## Ni (Fm-3m), in shear on (001) along [110], other stresses relaxed
DFT-PBEsol results
remark: past the first instability in PBEsol
bond length d of the most stretched Ni–Ni pair at a shear strain of 17.5%: 2.658 Å
bond length d of the most stretched Ni–Ni pair at a shear strain of 21%: 2.707 Å
bond length d of the most stretched Ni–Ni pair at a shear strain of 24.5%: 2.758 Å
bond length d of the most stretched Ni–Ni pair at a shear strain of 28%: 2.808 Å